rVV10 predicts that a two-dimensional (2D) nanosheet of Li2IrCl6 in R-3 (number of layers: 2) has an energy of cleavage of 0.3 J m-2.
HSE06 predicts that Pd12CuSn3 in P4/mmm has a DOS within ~0.4 eV of EF of 0.466 states/eV per atom.